Calculated properties

When the gas-phase oxidative addition CuCp + HCl → CuHCpCl is calculated with PBE0-D3(BJ) on a saddle from the learned potential OrbMol-v2 (remark: not checked against measurements; DFT didn't confirm this saddle), the relative electronic energy ΔE of the singlet TS (separated reactants as zero) is -39.6 kJ/mol.
When the gas-phase ligand exchange In(C2H5)(CH3)2 + Zn(C2H5)2 → In(C2H5)2(CH3) + Zn(C2H5)(CH3) is calculated with PBE0-D3(BJ) on a saddle from the learned potential OrbMol-v2 (remark: not checked against measurements; DFT didn't confirm this saddle), the relative electronic energy ΔE of the singlet TS (separated reactants as zero) is -26.1 kJ/mol.
When the gas-phase oxidative addition Ir(EtCp)(CO) + CH4 → IrH(EtCp)(CH3)(CO) is calculated with r2SCAN-D4 on a saddle from the learned potential OrbMol-v2 (remark: not checked against measurements; DFT didn't confirm this saddle; strong spin-orbit coupling is left out), the TS electronic energy relative to the isolated reactants (singlet surface, step 2 of 2) is -55.2 kJ/mol.